rock-salt NaI (110)/chalcopyrite ZnSnSb2 (110) junction, lattice match 2; r2SCAN+rVV10 with HSE06 band edges; valence band offset ΔEv (positive if lower in ZnSnSb2) -2.44 eV; conduction band offset ΔEc (positive if lower in ZnSnSb2) 1.66 eV
cubic SrSe (100)/anti-Ruddlesden-Popper Ca4P2O (001) junction; r2SCAN+rVV10 with HSE06 band edges; valence band offset ΔEv (positive if lower in Ca4P2O) -0.857 eV; conduction band offset ΔEc (positive if lower in Ca4P2O) 0.0468 eV
cubic KZnF3 (100)/cubic SrTiO3 (100) junction; r2SCAN+rVV10 with HSE06 band edges; valence band offset ΔEv (positive if lower in SrTiO3) -1.96 eV; conduction band offset ΔEc (positive if lower in SrTiO3) 1.08 eV
tetragonal GeO2 (100)/cubic AlP (100) junction; r2SCAN+rVV10 with HSE06 band edges; valence band offset ΔEv (positive if lower in AlP) -2.84 eV; conduction band offset ΔEc (positive if lower in AlP) -1.36 eV
cubic BaF2 (111)/trigonal MgCl2 (0001) junction; r2SCAN+rVV10 with HSE06 band edges; valence band offset ΔEv (positive if lower in MgCl2) -0.210 eV; conduction band offset ΔEc (positive if lower in MgCl2) 1.62 eV
Fm-3m BaF2(111) on P-3m1 SrMg2As2(0001), fit 2; r2SCAN+rVV10 with HSE06 band edges; valence band offset ΔEv (positive if lower in SrMg2As2) -6.01 eV; conduction band offset ΔEc (positive if lower in SrMg2As2) 0.968 eV
cubic CsHgF3 (110)/β-ZrMo2O8 (001) junction; r2SCAN+rVV10 with HSE06 band edges; valence band offset ΔEv (positive if lower in ZrMo2O8) 0.745 eV; conduction band offset ΔEc (positive if lower in ZrMo2O8) -1.25 eV
tetragonal CsAgO (110)/monoclinic BiO2 (100) junction; r2SCAN+rVV10 with HSE06 band edges; valence band offset ΔEv (positive if lower in BiO2) 1.29 eV; conduction band offset ΔEc (positive if lower in BiO2) 1.72 eV
Fm-3m KF(100) on Immm RbO(011), fit 2; r2SCAN+rVV10 with HSE06 band edges; valence band offset ΔEv (positive if lower in RbO) -5.20 eV; conduction band offset ΔEc (positive if lower in RbO) -0.294 eV
Fm-3m LiF(100) on Fm-3m KF(100); r2SCAN+rVV10 with HSE06 band edges; valence band offset ΔEv (positive if lower in KF) -0.713 eV; conduction band offset ΔEc (positive if lower in KF) 2.74 eV
X1-La2SiO5 (10-1)/cubic ZrO2 (110) junction; r2SCAN+rVV10 with HSE06 band edges; valence band offset ΔEv (positive if lower in ZrO2) -0.0657 eV; conduction band offset ΔEc (positive if lower in ZrO2) 1.18 eV
cubic InSb (110)/cubic ScAuSn (110) junction; r2SCAN+rVV10 with HSE06 band edges; valence band offset ΔEv (positive if lower in ScAuSn) -0.648 eV; conduction band offset ΔEc (positive if lower in ScAuSn) -0.715 eV
cubic SrF2 (111)/trigonal CaMg2Sb2 (0001) junction, lattice match 2; r2SCAN+rVV10 with HSE06 band edges; valence band offset ΔEv (positive if lower in CaMg2Sb2) -6.70 eV; conduction band offset ΔEc (positive if lower in CaMg2Sb2) 1.20 eV
TiO2 (100) (P4_2/mnm)/monoclinic Ga2O3 (100) junction; r2SCAN+rVV10 with HSE06 band edges; valence band offset ΔEv (positive if lower in Ga2O3) 0.264 eV; conduction band offset ΔEc (positive if lower in Ga2O3) -0.529 eV
tetragonal LaOCl (001)/hexagonal MoSe2 (0001) junction; r2SCAN+rVV10 with HSE06 band edges; valence band offset ΔEv (positive if lower in MoSe2) -2.59 eV; conduction band offset ΔEc (positive if lower in MoSe2) 1.61 eV
tetragonal CuAlS2 (110)/tetragonal ZrO2 (100) junction; r2SCAN+rVV10 with HSE06 band edges; valence band offset ΔEv (positive if lower in ZrO2) 3.66 eV; conduction band offset ΔEc (positive if lower in ZrO2) 1.11 eV
Fm-3m CdF2(111) on R-3m YOF(0001); r2SCAN+rVV10 with HSE06 band edges; valence band offset ΔEv (positive if lower in YOF) -2.40 eV; conduction band offset ΔEc (positive if lower in YOF) -3.84 eV
trigonal CaMg2Sb2 (0001)/cubic InSb (111)A junction; r2SCAN+rVV10 with HSE06 band edges; valence band offset ΔEv (positive if lower in InSb) 0.0899 eV
P42/mnm MgF2(110) on Fm-3m CsF(110), fit 3; r2SCAN+rVV10 with HSE06 band edges; valence band offset ΔEv (positive if lower in CsF) -2.14 eV; conduction band offset ΔEc (positive if lower in CsF) 0.149 eV
hexagonal ZnO (11-20)/mullite-type Bi2Al4O9 (100) junction, lattice match 2; r2SCAN+rVV10 with HSE06 band edges; valence band offset ΔEv (positive if lower in Bi2Al4O9) 0.596 eV; conduction band offset ΔEc (positive if lower in Bi2Al4O9) -0.742 eV
Fm-3m NaF(100) on Fm-3m BaO(100); r2SCAN+rVV10 with HSE06 band edges; valence band offset ΔEv (positive if lower in BaO) -4.26 eV; conduction band offset ΔEc (positive if lower in BaO) 1.35 eV
cubic KCl (100)/half-Heusler ZrCoBi (100) junction; r2SCAN+rVV10 with HSE06 band edges; valence band offset ΔEv (positive if lower in ZrCoBi) -5.15 eV; conduction band offset ΔEc (positive if lower in ZrCoBi) 0.149 eV
cubic Na2S (111)/monoclinic LaNbO4 (22-1) junction; r2SCAN+rVV10 with HSE06 band edges; valence band offset ΔEv (positive if lower in LaNbO4) 2.13 eV; conduction band offset ΔEc (positive if lower in LaNbO4) 0.459 eV
Fm-3m Li2Se(111) on P-3m1 Ge2As2Te5(0001); r2SCAN+rVV10 with HSE06 band edges; valence band offset ΔEv (positive if lower in Ge2As2Te5) -0.311 eV; conduction band offset ΔEc (positive if lower in Ge2As2Te5) 2.91 eV